According to LAK ΔSCF on r2SCAN geometries, low-density a-InGaZnO4 (ρ = 5.24 g/cm³) (quenched, defect-free, sample ID 2) (remark: such values missed their lab check; a learned potential made the glass) has a Δ[E_B(O 1s) − E_B(In 3d)] (mean binding energies, relative to crystalline In2O3) of 0.17 eV, a change in the average O 1s − Ga 2p binding energy difference relative to crystalline β-Ga2O3 of -0.26 eV and a Δ[E_B(O 1s) − E_B(Zn 2p)] (mean binding energies, relative to crystalline ZnO) of -0.30 eV.